First-principles data

| Compound | Case | Functional | Remark | Solute segregation energy with respect to the most stable solute site in bulk W (negative for attraction) [eV] |
|---|---|---|---|---|
| interstitial O at a high-Σ asymmetric grain boundary in bcc W (Σ75, (3 -4 0)/(2 -11 10), 52.2°) | MLIP stability rank 2/117 (rank 1 most stable), solute coverage 0.66 atoms/nm² | DFT (PBEsol) | not checked against measurements | -3.15 |